| crystal | case | theory | remark | result |
|---|---|---|---|---|
| (001)-oriented monoclinic HfO2 after surface hydroxylation (7.6 × 10¹⁴ OH/cm² in bridging sites) | O atom (in C5H7O2; bonded to C, and to Hf of the surface) of reacted acetylacetone (enol) (split into C5H7O2 (on Hf) and H (on O)), coverage 0.95 per nm² | HSE06 ΔSCF on r2SCAN+rVV10 geometries | its lab check passed, but had no case like this; other products may be lower | O 1s XPS binding energy referred to the vacuum level of the surface before adsorption and calibrated to a single measured peak 536.36 eV; ΔE_B(O 1s) relative to the substrate line 1.04 eV |
| NH2/NH-terminated amorphous Si3N4 (4.3 NH2/nm², 4.3 NH/nm²) | TiCl4 adsorbed on a full inhibitor layer of acetic acid (bound by AcOH + NH2* → C2H3O2* + NH3; 4.3 per nm²), less one molecule per cell,, 1.16 nm² cell, gas at 10 Pa | transition-state theory on r2SCAN+rVV10 | not checked against measurements; one patch of a glass that a learned potential made; the slab has a lower form; with estimated vibrations | lg θ_eq for molecular adsorption at 250 °C, with no reactions considered -0.1 |
| methylated amorphous SiO2 (a model of SiOCH), with 2.8 Si-CH3 and 1.4 OH per nm² | butanethiol adsorbed, 1.45 nm² cell | transition-state theory on optB88-vdW//r2SCAN+rVV10 | not checked against measurements; one patch of a glass that a learned potential made; the slab may have a lower form | k_B T² d ln k_des/dT for molecular desorption at 250 °C 0.85 eV; log10 of the rate constant for non-dissociative desorption in s⁻¹ at 150 °C 6.8; log10 of the rate constant for non-dissociative desorption in s⁻¹ at 250 °C 8.8; log10 of the rate constant for non-dissociative desorption in s⁻¹ at 350 °C 10.1; log10 of the rate constant for non-dissociative desorption in s⁻¹ at 450 °C 11.0 |
| aqueous half-reaction [Cu(C2O4)(H2O)4] + e⁻ ⇌ [Cu(C2O4)(H2O)]⁻ + 3 H2O | ligand, in any protonation state: oxalate | r2SCAN-D4/SMD//B3LYP-D4 with 12 explicit outer waters | the method's mean absolute error on like measurements is 0.30 V | standard electrode potential vs SHE -0.39 V |